Computed values

According to LAK on r2SCAN geometries, an O atom (bonded to 1 Ga and 3 Zn; 3.50 Å from the defect) at an O vacancy (charge +2; the missing O was bonded to 2 Ga and 1 Zn; nearest metals Ga at 2.0 Å, Ga at 2.1 Å, Zn at 2.5 Å, Ga at 3.3 Å and Ga at 3.4 Å) in a-GaZnO (Ga:Zn = 1:1) (remark: such values missed their lab check; a learned potential made the glass) has a C_Q(¹⁷O) of 1.35 MHz. At the DFT-r2SCAN level, an O atom (bonded to 3 In; 3.81 Å from the defect) at an O vacancy holding one H (charge +1; as H on metal; the missing O was bonded to 4 In; nearest metals In at 2.1 Å, In at 2.2 Å, In at 2.6 Å, In at 2.6 Å and In at 3.7 Å) in amorphous In-Ga-Zn oxide (In:Ga:Zn = 3:1:1) (remark: such values missed their lab check; a learned potential made the glass) shows a C_Q(¹⁷O) of 5.49 MHz and an asymmetry parameter η of the electric field gradient tensor of 0.36. According to LAK on r2SCAN geometries, an O atom (bonded to 3 Ga; 2.46 Å from the defect) at an O vacancy holding one H (charge -1; as H on metal; the missing O was bonded to 1 In and 3 Ga; nearest metals Ga at 1.8 Å, Ga at 2.0 Å, In at 2.5 Å, Ga at 2.5 Å and Ga at 3.1 Å) in amorphous In-Ga-Zn oxide (In:Ga:Zn = 1:4:1) (remark: such values missed their lab check; a learned potential made the glass; metals trap two of the electrons, and in HSE06 such forms are almost never as stable as charge +1) has a C_Q(¹⁷O) of 4.38 MHz. According to DFT-r2SCAN, an O atom (bonded to 3 In and 1 Ga; 3.11 Å from the defect) at interstitial H (charge +1; as a hydroxyl; nearest metals In at 2.5 Å, In at 2.6 Å, In at 2.8 Å, Ga at 2.8 Å and In at 3.1 Å) in amorphous In-Ga oxide (In:Ga = 2:1) (remark: such values missed their lab check; a learned potential made the glass) has a C_Q(¹⁷O) of 4.22 MHz and an asymmetry parameter η of the electric field gradient tensor of 0.84. At the LAK on r2SCAN geometries level, an O atom (bonded to 4 In; 3.90 Å from the defect) at an O vacancy holding one H (charge +1; as H on metal; the missing O was bonded to 3 In; nearest metals In at 2.1 Å, In at 2.2 Å, In at 2.5 Å, Zn at 3.1 Å and Zn at 3.1 Å) in a-InZnO (In:Zn = 2:1) (remark: such values missed their lab check; a learned potential made the glass; the sign means little, as η is near 1) shows a C_Q(¹⁷O) of 1.82 MHz. According to LAK on r2SCAN geometries, an O atom (bonded to 3 Ga; 2.86 Å from the defect) at an O vacancy holding two H (charge 0; as two H on metals; the missing O was bonded to 3 Ga; nearest metals Ga at 1.9 Å, Ga at 2.3 Å, Ga at 2.7 Å, Ga at 3.0 Å and Ga at 3.3 Å) in a-InGaO (In:Ga = 1:2) (remark: such values missed their lab check; a learned potential made the glass; includes a lasting rearrangement of the glass) has a C_Q(¹⁷O) of 4.65 MHz. According to LAK on r2SCAN geometries, an O atom (bonded to 3 In and 1 Zn; 3.04 Å from the defect) at an O vacancy (charge 0; the missing O was bonded to 1 In and 2 Zn; nearest metals Zn at 1.6 Å, Zn at 1.6 Å, In at 1.8 Å, In at 3.1 Å and In at 3.6 Å) in a-InZnO (In:Zn = 5:1) (remark: such values missed their lab check; a learned potential made the glass) has a C_Q(¹⁷O) of -2.47 MHz. According to r2SCAN with semicore states, an O atom (bonded to 3 Ga at 1.89 to 2.00 Å) in a-GaZnO (Ga:Zn = 2:1) (defect-free, melt-quenched sample 7) (remark: such values missed their lab check; a learned potential made the glass) has a C_Q(¹⁷O) of 5.71 MHz.